First-principles data

Calculations on the reaction Ru(tmm)(CO)3 → Ru(tmm)(CO)2* + CO (Ru(tmm)(CO)3 = tricarbonyl(trimethylenemethane)ruthenium) on methylated a-SiO2 representing SiOCH, with surface densities of 2.8 nm⁻² for Si-CH3 and 1.4 nm⁻² for OH (1.45 nm² cell, gas at 10 Pa) with transition-state theory on HSE06-D3(BJ)//r²SCAN+rVV10 (remark: r2SCAN+rVV10 missed its lab check on sticking probabilities; one patch of a glass that a learned potential made; the slab may have a lower form; with estimated vibrations) yield a log10 of the net turnover frequency in s⁻¹ at 150 °C, neglecting competing reactions of -15.1, a log10 of the net turnover frequency in s⁻¹ at 250 °C, neglecting competing reactions of -12.3, a log10 of the net turnover frequency in s⁻¹ at 350 °C, neglecting competing reactions of -10.4 and a log10 of the net turnover frequency in s⁻¹ at 450 °C, neglecting competing reactions of -9.0.